Calculated properties

r2SCAN+rVV10 gives the As_Ge defect in V6AlGe (space group Pm-3) (on 1 of 4 sublattice sites) a substitution energy of -0.59 eV.
r2SCAN meta-GGA predicts that the (010) surface of In2Ga3P4As (space group Cm) (4.0 Å film) has an electron affinity of 3.57 eV.
WC predicts that Se substituting for S (site 2 of 4) in Ag2ZnSiS4 (space group Pc) (1 in 16) (remark: doubtful: it includes the strain energy of another functional's geometry) has a substitution energy of 0.35 eV.
N12 predicts that the Ga_Ni defect in PdNiGe (space group P4/nmm) (on 1 of 8 sublattice sites) (remark: doubtful: it includes the strain energy of another functional's geometry) has a substitution energy of 1.90 eV.
DFT-LDA predicts that a (001) film of CaNiIn2 (about 8 Å thick, with Sn for the outermost In) has a density of states within about 0.2 eV of the Fermi level of 0.695 states/eV per atom.
HSE06 hybrid DFT gives the (001) surface of Ba2Cu4Zn5 (space group C2/m) (film thickness 12.4 Å) a density of states within about 0.2 eV of the Fermi level of 0.412 states/eV per atom.
r2SCAN meta-GGA gives the La_i^{0} defect in LaAgCuGe2 (space group I-4m2) (25-atom supercell, elemental reference states) a formation energy of 3.97 eV.
r2SCAN meta-GGA predicts that a neutral Nb vacancy (next to 3 Nb and 5 Ru) in Nb2Ru (space group P-3m1) (54-atom cell) has a density of states within about 0.4 eV of the Fermi level of 0.578 states/eV per atom.
HISS gives a (110) film of Fe3PtNi2 (thickness ≈ 7 Å, indices referred to the ordered cell, Ru substituted for the outermost Fe) a theoretical band gap of 0.00 eV.
DFT (PBEsol) gives the Mn_Ag defect (site 1 of 3) in Ag2SnSe3 (space group Fdd2) (on 1 of 8 sublattice sites) (remark: doubtful: the moment doesn't fit the electron count, so bands are partly filled on this k-mesh) a theoretical gap between filled and empty levels of 0.000 eV.
rVV10 predicts that a sheet of ZnPS3 (space group R-3) (2-layer) has a cleavage energy of 0.36 J/m2.
r2SCAN meta-GGA gives YPd6Cu6 (space group C2/m) a density of states within about 0.4 eV of the Fermi level of 0.307 states/eV per atom.
DFT (PBEsol) predicts that the (010) surface of In2CrTeO8 (space group Cmmm) (film thickness 10.3 Å) has a theoretical band gap of 0.00 eV.
DFT-LDA predicts that a neutral Se vacancy (site 2 of 9) in Hf4TaSSe9 (space group P1) (30-atom cell, from the pure elements) (remark: doubtful: it includes the strain energy of another functional's geometry) has a formation energy of 3.22 eV.
BEEF-vdW predicts that the (10-11) surface of Hf10Ga6N (space group P-31m) (8.7 Å film) has a density of states within about 0.2 eV of the Fermi level of 0.913 states/eV per atom.
MACE-MPA-0 (machine-learned potential) predicts that the Si_As defect in monazite-type lanthanum arsenate (space group P2_1/c) (on 1 of 4 sublattice sites) has a substitution energy of -2.89 eV.